DFT results

Formula, Case, Functional, Remark, Result
a-InGaZnO4 obtained at a quenching rate of 3 K ps⁻¹, "O atom (neighbours Ga at 1.83 Å (which has 4 O), Zn at 1.97 Å (5 O), In at 2.15 Å (5 O)), defect-free, quenched sample 6", r2SCAN, not checked against measurements; a learned potential made the glass, O 1s BE shift (initial state only) vs. mean O BE of the defect-free film -0.29 eV
"In-Ga-Zn oxide (amorphous, 2:1:3 metal atomic ratio)", "O atom (bonded to 1 In, 1 Ga and 1 Zn; 2.87 Å from the defect) at an O vacancy (charge 0; the missing O was bonded to 2 In, 1 Ga and 1 Zn; nearest metals In at 2.3 Å, In at 2.4 Å, Zn at 2.5 Å, Ga at 3.0 Å and Zn at 3.2 Å)", r2SCAN, not checked against measurements; a learned potential made the glass; with the core hole its sign may differ, "O 1s BE shift (initial state only) vs. mean O BE of the defect-free film -0.18 eV; initial-state contribution to the O 1s binding energy shift, referenced to the same atom with no defect present -0.04 eV"
amorphous ternary oxide containing indium and zinc in a mole ratio of 1 to 2, "O atom (bonded to 2 In and 2 Zn; to 2 In and 1 Zn without the defect; 3.90 Å from the defect) at an O vacancy holding two H (charge 0; as two H on metals; the missing O was bonded to 2 In and 1 Zn; nearest metals Zn at 1.8 Å, In at 1.9 Å, In at 2.4 Å, In at 3.1 Å and Zn at 3.6 Å)", r2SCAN, not checked against measurements; a learned potential made the glass; with the core hole its sign may differ, "O 1s BE shift (initial state only) vs. mean O BE of the defect-free film -0.20 eV; initial-state contribution to the O 1s binding energy shift, referenced to the same atom with no defect present 0.28 eV"
"In-Ga-Zn oxide (amorphous, 3:2:1 metal atomic ratio)", "O atom (bonded to 3 In and 1 Ga; 3.03 Å from the defect) at an O vacancy (charge 0; the missing O was bonded to 3 In and 1 Ga; nearest metals In at 1.9 Å, In at 2.1 Å, In at 2.4 Å, Ga at 2.4 Å and Ga at 3.7 Å)", r2SCAN, not checked against measurements; a learned potential made the glass; it may ionize in a larger cell; with the core hole its sign may differ, "O 1s BE shift (initial state only) vs. mean O BE of the defect-free film 0.12 eV; initial-state contribution to the O 1s binding energy shift, referenced to the same atom with no defect present -0.05 eV"